Within RPBE at r2SCAN's lattice, H in an interstitial position (H_i) in monoclinic ZrO2 (q = -1, point group C1) is found to have a mean separation of the defect's hydrogen atom from 2 neighbouring zirconium atoms of 2.004 Å.